First-principles data

m-HfO$_2$, Hf-site Ti next to O-site F (TiHf–FO), O site with 3 Hf ligands, mean bond length 2.08 Å, net spin moment 0 μB when the charge is +1 and 1 μB when it is 0, metastable geometry at charge 0; DFT-r2SCAN (remark: this method missed its lab check); (+/0) defect level above the top of the valence band: 2.94 eV; (+/0) defect level below the bottom of the conduction band: 1.65 eV
hexagonal GaN, N interstitial next to Ga-site Sn (N$_{\mathrm{i}}$–Sn$_{\mathrm{Ga}}$), energetically preferred configuration in each charge state; DD-r²SCAN (remark: the pair may not be bound; not checked against measurements); (2+/+) defect level above the top of the valence band: 1.56 eV; dε(+2/+1)/dP, referenced to the VBM: -8 meV/GPa; rate of change with pressure of E$_C$ − E$_T$ for the (+2/+1) level: 46 meV/GPa
HfZrO$_4$ (hafnium zirconium oxide) (Pc), Zr-site Y next to Zr-site Al (YZr–AlZr), alloy with ordered site occupancies, energetically preferred defect structure taken separately for each charge; DFT-HSE06 (remark: the pair may not be bound; its two charges lie on unlike sites or axes; not checked against measurements); (0/2−) defect level above the top of the valence band: 1.47 eV; dε(0/-2)/dP, referenced to the VBM: -6 meV/GPa; rate of change with pressure of E$_C$ − E$_T$ for the (0/-2) level: 16 meV/GPa
4H-SiC, Si vacancy next to Si-site Ge (VSi–GeSi), Si(h)–Si(h) pair, M = 2 μB (q = 0), M = 3 μB (q = -1), metastable at q = 0; DFT-HSE06 (remark: the same atoms are lower as another defect; may be a broken-symmetry spin state; the pair isn't bound at some charges); (0/−) defect level above the top of the valence band: 1.26 eV; (0/−) defect level below the bottom of the conduction band: 1.88 eV
diamond cubic Si (Fd-3m), As on Si's site next to interstitial Cl, net spin 1 μB at charge +1 and 0 μB at charge 0, in a metastable form at charge 0; DFT-HSE06 (remark: one charge is never the lowest (negative U)); (+/0) defect level above the top of the valence band: 0.79 eV; (+/0) defect level below the bottom of the conduction band: 0.36 eV
α-quartz GeO2 (P3121), Au on Ge's site; r²SCAN with HSE06 band edges (remark: spin-orbit coupling matters here, and is left out; less sure for a partly filled d or f shell; the host's gap may be too narrow); (0/−) defect level above the top of the valence band: 2.60 eV; (0/−) defect level below the bottom of the conduction band: 2.89 eV
α-quartz SiO$_2$ (P3$_2$21), O interstitial next to Si-site Zr (O$_{\mathrm{i}}$–Zr$_{\mathrm{Si}}$), spin-polarized, total moment 1 μB at charge state -1 and 0 μB at charge state -2, not the lowest-energy structure but a metastable one at charge state -1; DFT-r2SCAN (remark: this method missed its lab check); (−/2−) defect level above the top of the valence band: 3.31 eV; (−/2−) defect level below the bottom of the conduction band: 3.30 eV